Relaxed structures from a DFT study of these cases:
- MoO2Cl2 adsorbed on a full inhibitor layer of bis(dimethylamino)dimethylsilane (bound by SiMe2(NMe2)2 → SiC4H12N* + C2H6N*; 1.3 per nm²) on bare cubic TaN(100), distorted
- the reaction MoO2Cl2 → MoO2Cl* + Cl* at a full inhibitor layer of bis(dimethylamino)dimethylsilane (bound by SiMe2(NMe2)2 → SiC4H12N* + C2H6N*; 1.3 per nm²) on bare cubic TaN(100), distorted
- MoO2Cl2 adsorbed on a full inhibitor layer of bis(dimethylamino)dimethylsilane (bound by SiMe2(NMe2)2 → SiC4H12N* + C2H6N*; 1.3 per nm²), less one molecule per cell, on bare cubic TaN(100), distorted
- the reaction MoO2Cl2 → MoO2Cl* + Cl* at a full inhibitor layer of bis(dimethylamino)dimethylsilane (bound by SiMe2(NMe2)2 → SiC4H12N* + C2H6N*; 1.3 per nm²), less one molecule per cell, on bare cubic TaN(100), distorted

They can include metastable forms and reference structures, such as a clean host or a free molecule. Learned potentials proposed many of the starting structures, and made any amorphous part.

A slab (C6Cl2H18MoN50O2SiTa48), relaxed in r2SCAN+rVV10 with the first 32 atoms held:
128
Lattice="12.4087 0 0 0 12.4087 0 0 0 22.5" pbc="T T F"
N 0 0 6
N 3.102 0 6
N 6.204 0 6
N 9.306 0 6
Ta 1.551 1.551 6
Ta 4.653 1.551 6
Ta 7.755 1.551 6
Ta 10.858 1.551 6
N 0 3.102 6
N 3.102 3.102 6
N 6.204 3.102 6
N 9.306 3.102 6
Ta 1.551 4.653 6
Ta 4.653 4.653 6
Ta 7.755 4.653 6
Ta 10.858 4.653 6
N 0 6.204 6
N 3.102 6.204 6
N 6.204 6.204 6
N 9.306 6.204 6
Ta 1.551 7.755 6
Ta 4.653 7.755 6
Ta 7.755 7.755 6
Ta 10.858 7.755 6
N 0 9.306 6
N 3.102 9.306 6
N 6.204 9.306 6
N 9.306 9.306 6
Ta 1.551 10.858 6
Ta 4.653 10.858 6
Ta 7.755 10.858 6
Ta 10.858 10.858 6
N 4.596 1.382 8.111
N 10.825 1.52 8.121
N 7.776 1.684 8.082
N 1.512 1.781 8.084
Ta 5.991 3.116 8.129
Ta 9.362 3.28 8.143
N 1.507 4.467 8.126
N 11.004 4.792 8.077
Ta 9.235 6.042 8.114
Ta 2.932 6.159 8.135
N 4.639 7.552 8.103
N 10.828 7.646 8.117
N 7.765 7.783 8.087
N 1.634 7.944 8.089
Ta 3.34 9.296 8.145
Ta 6.024 9.265 8.132
Ta 9.4 9.381 8.103
N 1.612 10.706 8.087
N 7.708 10.703 8.135
N 4.593 11.043 8.103
N 10.919 11.021 8.149
Ta 9.224 12.382 8.117
Ta 0.168 0.045 8.205
Ta 2.871 0.054 8.165
Ta 3.256 3.111 8.152
N 7.616 4.57 8.185
N 4.622 4.807 8.164
Ta 0.199 6.221 8.212
Ta 12.373 9.333 8.233
Ta 6.27 12.396 8.231
Ta 12.279 3.122 8.456
Ta 6.237 6.191 8.511
Ta 4.777 1.401 10.209
Ta 7.633 1.396 10.175
Ta 1.453 1.563 10.214
N 9.342 6.313 10.217
Ta 1.424 7.833 10.195
Ta 10.975 7.886 10.201
Ta 10.974 10.758 10.216
Ta 4.777 10.977 10.206
Ta 7.637 10.983 10.226
N 6.217 2.99 10.312
N 9.173 3.032 10.27
N 3.153 3.102 10.295
Ta 10.806 4.612 10.319
N 3.064 6.253 10.303
N 3.106 9.352 10.311
N 9.322 9.354 10.34
Ta 1.454 10.772 10.313
Ta 1.442 4.645 10.384
N 6.224 9.382 10.37
N 3.049 12.401 10.38
N 9.327 12.376 10.371
N 12.355 0.015 10.466
Ta 4.789 4.709 10.468
N 12.332 6.234 10.506
Ta 4.673 7.724 10.453
Ta 7.742 7.717 10.464
Ta 10.875 1.654 10.571
Ta 7.659 4.674 10.595
N 0.012 3.116 10.737
N 6.201 12.391 10.967
N 12.35 9.25 11.232
N 6.16 4.857 11.994
Mo 6.198 6.693 12.354
O 4.666 7.803 12.423
O 7.733 7.81 12.416
H 8.875 0.618 12.639
N 10.722 1.658 12.572
Cl 9.524 4.777 12.582
N 1.582 10.848 12.672
Cl 1.854 4.738 12.774
H 0.257 0.084 12.896
H 1.987 0.504 12.865
H 3.235 9.496 12.857
Si 0.291 9.588 12.904
H 3.648 11.225 12.882
H 0.132 2.611 13.088
C 2.915 10.474 13.205
H 10.81 11.191 13.201
C 1.246 12.18 13.216
C 9.497 1.266 13.259
H 1.843 7.663 13.315
H 8.916 2.153 13.545
C 11.601 2.304 13.54
C 11.214 10.329 13.744
H 0.201 7.336 13.845
C 0.968 8.115 13.796
H 10.423 9.575 13.797
H 11.128 3.199 13.961
H 9.728 0.712 14.179
H 2.903 10.481 14.3
H 1.291 12.177 14.311
H 11.808 1.622 14.377
H 1.261 8.362 14.821
H 11.43 10.665 14.763
